First-principles data

Within r2SCAN molecular dynamics, the recoil ejection of Ge from the surface of pristine Ge(100) in the p(2×2) asymmetric-dimer structure (one run with a 11.08 eV kick on the outermost Ge, bonded to the surface by 3 Ge-Ge bonds, 50° from the outward normal at a random open azimuth, 1.28 nm² surface cell at 0 K) is found to have an E$_{kin}$,⊥ of the Ge atom at 158.71 fs of 0.73 eV and an E$_{kin}$,⊥ of the Ge atom at 201.64 fs of 0.38 eV.